Within harmonic transition-state theory on RPBE//rev-vdW-DF2, the reaction MoO2(acac)2* → MoO(acac)2* + O* on Mo(110) precovered with 9.1 CO per nm² (1.75 nm² cell, acac: acetylacetonate) (remark: the barrier may be too high, as the path starts above the reactants' lowest state; may be too fast, as any rise to the separated fragments isn't counted) is found to have a log10 γ (reaction probability per gas-phase collision with the surface, no blocking by the layer, 300 °C) of -25.8.
O₂* splitting into 2 O* on Ru(0001) precovered with 1.3 hfac per nm² (1.59 nm² cell, hfac: hexafluoroacetylacetonate) was studied in harmonic transition-state theory on RPBE//rev-vdW-DF2 (remark: any barrier to entering the layer is left out; no saddle was found on the path), where its log10 γ (reaction probability per gas-phase collision with the surface, no blocking by the layer, 300 °C) equals 0.0.